At the DFT-HSE06 level, the point defect Mo_W^{0} (next to 6 Se) in orthorhombic W3MoSe6Te2 (No. 44) (24-atom cell, chemical potentials of the pure elements) (remark: doubtful: it includes the strain energy of another functional's geometry) shows a defect formation energy of -0.38 eV.